Simulation summary

compound & symmetry & theory & position of the lowest unoccupied 4f level (r2SCAN+U) [eV] & energy position of the topmost occupied 4f state from r²SCAN+U [eV] \\
\hline
EuNiIr & P4$_1$22 & r2SCAN+U, with Eu²⁺ and U = 5 eV & 8.7 & -0.8 \\
europium(II) carbonate (EuCO$_3$) & R3m & r2SCAN+U, with Eu²⁺ and U = 5 eV & 12.8 & 2.0 \\
Eu2NiRh & Amm2 & r2SCAN+U, with Eu²⁺ and U = 5 eV & 9.0 & -1.2 \\
NaEuPO4 & P1 & r2SCAN+U, with Eu²⁺ and U = 5 eV & 12.6 & 2.2 \\